Simulation summary

According to MACE-MPA-0 (machine-learned potential), LaBiO₃ (P-3m1, trigonal) has an atomic volume of 16.2 Å3/atom.
According to r2SCAN+D3(BJ), SnZr2S3Se3 (R3) has a CBM effective mass of 0.56 m₀.
According to r2SCAN-L, ZnPbTi₄N₂ (P-6m2, hexagonal) (+0.8% biaxial strain parallel to (0001)) has a density of states N(E) averaged over approximately E_F ± 0.2 eV of 0.614 states/eV per atom.
According to DFT (PBEsol), MnNi2Bi3S6 (C2/m) (remark: without LO-TO splitting) has a maximum zone-center phonon frequency (no LO-TO splitting) of 316 cm-1.
According to PBEsol+DMFT, HfTaFe4 (P-3m1) has a calculated band gap of 0.00 eV.
At the SevenNet-0 (machine-learned potential) level, SrNiYTaO6 (F-43m) shows an atomic volume of 12.6 Å3/atom.
According to HSE12, FeSi₅ (I4/mcm, tetragonal) has a calculated band gap of 0.00 eV.
At the DFT (r2SCAN) level, MnFeHfSn₂ (I-4m2, tetragonal) shows a total magnetic moment per atom of 1.20 μB per atom.
According to HSE06+D3, CBrN (P4/nmm, tetragonal) has a CBM effective mass of 0.68 m₀.
According to DFT (PBEsol), Ru₂Ir₉Co (P4/mmm, tetragonal) has a density of states N(E) averaged over approximately E_F ± 0.4 eV of 0.993 states/eV per atom and a degree of spin polarisation around E_F of -0.67 %.
At the hybrid DFT (HSE06) level, RhCo2Ru2Al5 (P4/mmm) shows a lowest zone-centre optic mode frequency (negative when imaginary) of 86.03 cm-1.
According to rMS-RPBEl, La₄ScGa₃O₁₂ (P-1, triclinic) (remark: doubtful: it includes the strain energy of another functional's geometry) has a formation energy from the elements of -2.76 eV per atom.
According to HSE06+D3(BJ), CH₇F₅N₆O₂S (P-1, triclinic) (at 2 GPa) has a calculated minimum direct band gap of 4.834 eV.
At the DFT (r2SCAN) level, ZrW₂CrN₂ (P4mm, tetragonal) shows a density of states N(E) averaged over approximately E_F ± 0.2 eV of 0.356 states/eV per atom.
At the PBEsol+DMFT level, Zr₄Ir₂Co (R-3m, rhombohedral) (-2% biaxial strain parallel to (0001)) shows a largest paramagnetic-state d-shell local moment at long times of 0.595 μB, a largest instantaneous d-shell magnetic moment of 1.532 μB and a quasiparticle mass renormalization of 1.431.
At the DFT (r2SCAN) level, NaNiTl₂F₆ (I4/mmm, tetragonal) shows a largest single-site spin moment (m_max) of 0.876 μB.
At the DFT (PBEsol) level, SrAu4Sn (F-43m) shows an atomic volume of 20.8 Å3/atom.
According to SCAN0, orthorhombic barium metasilicate (+1.2% biaxial strain parallel to (001)) has a calculated minimum direct band gap of 7.423 eV and a median optical transition energy of 14.28 eV.
According to EAM (force field), NiAgCu₂ (P2/m, monoclinic) has an atomic volume of 13.3 Å3/atom.
At the DFT (r2SCAN) level, ordered Ta₀.₅Nb₀.₅Ir₃ (P-6m2, hexagonal) (+3% biaxial strain parallel to (0001)) shows an ε_zz (z normal to the (0001) plane) of -1.671 %.
According to MACE-MPA-0 (machine-learned potential), Ag₂CeN₂ (P-3m1, trigonal) (+2.4% biaxial strain parallel to (0001)) has an atomic volume of 16.0 Å3/atom.
At the DFT (r2SCAN) level, Zr4SnC2Se (P-6m2) shows an atomic volume of 17.3 Å3/atom.
According to DFT (PBEsol), PbSi7C2 (Imm2) has a volumetric mass density of 4.551 g/cc, a mean nearest-neighbour (NN) spacing of 2.145 angstrom, a lattice parameter a of 3.061 angstrom, a b-axis lattice constant of 20.71 angstrom, a length of lattice vector c of 4.924 angstrom and a mean bond length between the Pb site and its 4 nearest neighbours of 2.745 angstrom.
According to r2SCAN+rVV10, Y₃AsO₆ (R-3, rhombohedral) has a CBM effective mass of 2.75 m₀.